Compound; Symmetry; Method; Theoretical min. direct gap [eV]; experiment
zinc-blende GaSb; F-43m; DFT (r2SCAN); 0.42; band gap 0.7 eV (cubic, 300 K)
CsLaP4O12; P2_1, no. 4; HSEsol; 7.24; -
perovskite KCuF3; I4/mcm; hybrid DFT (HSE06); 4.61; -
CdI2-type magnesium iodide; -; r2SCAN0; 5.96; -